We ran HISS+SOC on K<sub>2</sub>HOBr(100) surface [P2<sub>1</sub>/m] (thickness t = 19.0 Å) and found that its computed VBM–CBM gap is 5.43 eV. We ran PBEsol on a neutral F interstitial in In2Ga2N3As [Cm] (32-atom cell, from the pure elements) (remark: doubtful) and found that its energy of formation is -3.02 eV. We ran PBEsol on Mn substituting for Zr in ScZr2Al [P4/mmm] (1 in 16) (remark: doubtful) and found that its total magnetic moment per cell is 2.624 Bohr magnetons. We ran HSE03 on Pt<sub>4</sub>GaSn [P4/mmm] and found that its computed VBM–CBM gap is 0.00 eV. When CoPt<sub>4</sub>Ni<sub>4</sub> [I4/mmm] is calculated with MACE-MPA-0 (machine-learned potential), the incompressibility is 217 GPa. When a substitutional S impurity at the Te site (S<sub>Te</sub>) (site 1 of 2) in ordered BeSe<sub>0.25</sub>Te<sub>0.75</sub> [P-4m2] (1 of 24 replaced) is calculated with HSE06, the substitutional energy is -0.95 eV. We ran PET-OMAD-S (machine-learned potential) on a neutral C vacancy in GeSi8C [Cm] (60-atom cell, from the pure elements) and found that its energy of formation is 0.59 eV. When Pt<sub>2</sub>Pd<sub>5</sub>(001) surface [C2/m] (thickness t = 6.1 Å) is calculated with r2SCAN+SOC (remark: doubtful: it includes the strain energy of another functional's geometry), the specific surface energy is 1.83 J/m2. We ran rMGGAC on the (001) surface of WCrB [Pnma] (10.6 Å film) and found that its electronic density of states near the Fermi level (within about 0.2 eV) is 0.598 states/eV per atom. We ran PBEsol on a substitutional Sb impurity at the Bi site (Sb<sub>Bi</sub>) in La<sub>5</sub>Cu<sub>2</sub>Bi [I4/mcm] (1 of 4 replaced) and found that its electronic density of states near the Fermi level (within about 0.4 eV) is 1.275 states/eV per atom. When LaRuPdSi2 [I-4m2] is calculated with r2SCAN, the electronic density of states near the Fermi level (within about 0.4 eV) is 0.524 states/eV per atom. When CuBiSe2 [Pnma] is calculated with LDA, the computed largest E<sub>g</sub> near the Fermi energy is 0.360 eV and the computed energy of the lowest unoccupied state relative to the highest occupied state is 0.360 eV. When a neutral Cu-on-Al antisite (site 1 of 3) in La2Cu3ZnAl4 [P-4m2] (30-atom cell) is calculated with r2SCAN, the average outward movement of the atoms coordinating the defect site is -0.003 Å and the maximum host-atom displacement is 0.125 Å. We ran WC on CaFeNiAs<sub>2</sub>(100) surface [I-4m2] (thickness t = 4.0 Å) (remark: not the ground state) and found that its electron work function is 4.45 eV. We ran r2SCAN on ordered ScPt<sub>2</sub>Si<sub>0.5</sub>Ge<sub>0.5</sub> [Amm2] and found that its incompressibility is 181 GPa. When a substitutional Ta impurity at the Ca site (Ta<sub>Ca</sub>) (18-fold site) in Ca<sub>3</sub>Pt<sub>4</sub>Zn<sub>7</sub> [P-1] (1 of 6 replaced) is calculated with r2SCAN, the electronic density of states near the Fermi level (within about 0.4 eV) is 0.377 states/eV per atom.